Simulation summary

1. polar o-Hf0.5Zr0.5O2 with 18.8% of the cations replaced by Ti, stress-free, one quasi-random Hf13Zr13Ti6O64 cell, uniform polarization reversal through the tetragonal structure: r2SCAN+rVV10 (remark: the tetragonal structure is distorted) mean travel of the anions relative to the cations 0.536 Å, effective charge of an anion over its travel -1.96 e